DFT results

With r2SCAN, we obtain for the (111) surface of half-Heusler ScNiSb (F-43m) (ending in Sc over Ni, from the bulk band edges) an electron affinity of 2.96 eV.

With r2SCAN with HSE06 band edges, we obtain for Sb substituting for Sn (SbSn) in ZnSnAsP (I2$_1$2$_1$2$_1$, no. 24) a transition level above valence band (+1/0) of 1.00 eV and a transition level below conduction band (+1/0) of 0.14 eV.

Calculations on the (001) surface of TiNbSbO6 (P-1) (ending in half a plane of Sb over 2 O, from the bulk band edges) with HSE06 yield an electron affinity of 2.98 eV.

Calculations on O substituting for Cl (OCl) in Na$_6$CdCl$_8$ (Fm-3m, no. 225) (reduced coordinates (0.24, 0, 0), position 24e) with r2SCAN with HSE06 band edges yield an emission width at 300 K (electron capture at charge 0) of 0.70 eV.

Calculations on Ti substituting for Y (TiY) in YAG (yttrium aluminium garnet) (Ia-3d, no. 230) with HSE06 yield an emission width at 300 K (electron capture at charge +1) of 0.71 eV.

Calculations on an Ag vacancy defect (Va$_{\mathrm{Ag}}$) in BaAg$_2$MgV$_2$O$_8$ (P-3, no. 147) with r2SCAN with HSE06 band edges (remark: further charges may be stable) yield an emission width at 300 K (electron capture at charge 0) of 0.64 eV.

With HSE06, we obtain for a (10-11)-oriented surface of Ca$_3$CoIrO$_6$ (R-3c, no. 167) (O termination above CaCo, from the bulk band edges) an ionization potential of 4.59 eV.

With r2SCAN, we obtain for S migration by the interstitial mechanism in SiO2 (P3221) (α-quartz, charge 0) a migration barrier (along [0 0 1]) of 1.01 eV and a upper bound on the migration barrier (in all three dimensions) of 1.60 eV.

Calculations on As substituting for Se (AsSe) in barium hexaselenodiphosphate(IV) (P2$_1$/c, no. 14) (reduced coordinates (0.33, 0.52, 0.26), position 4e) with r2SCAN+rVV10 with HSE06 band edges yield a unpaired electrons (charge +2) of 1, a unpaired electrons (charge +1) of 0.00, a unpaired electrons (charge 0) of 1 and a unpaired electrons (charge -1) of 0.00.

With HSE06, we obtain for a (010)-oriented surface of ordered In$_{0.5}$Al$_{0.5}$N (Pna2$_1$, no. 33) (N termination above InAl, from the bulk band edges) an ionization potential of 6.38 eV.

With r2SCAN with HSE06 band edges, we obtain for I substituting for Se (ISe) in TlPt$_2$Se$_3$ (P-3m1, no. 164) (remark: further charges may be stable) a transition level above valence band (+1/0) of 0.69 eV and a transition level below conduction band (+1/0) of 0.30 eV.

Calculations on a (100)-oriented surface of pyrochlore Lu$_2$Ru$_2$O$_7$ (a half layer of Lu$_2$Ru$_2$ termination above O) with r2SCAN yield an outer atoms move out from slab middle (Lu) of -0.48 Å and an outer atoms move out from slab middle (Ru) of -0.90 Å.